bare Mo(110), surface Mo atom (bonded to 10 Mo, and to Cl of the adsorbate; level with the adsorbate-free surface's top heavy atom; one of 6 alike) beside reacted Cl2 (split into 2 × Cl (on Mo)), coverage 0.89 per nm²
functional: RPBE ΔSCF on r2SCAN+rVV10 geometries
remark: other products may be lower
core-level Mo 3d5/2 binding energy (from the Fermi level, calibrated to one measured line): 227.73 eV
core-level Mo 3d5/2 binding-energy shift (relative to the substrate's own line): -0.17 eV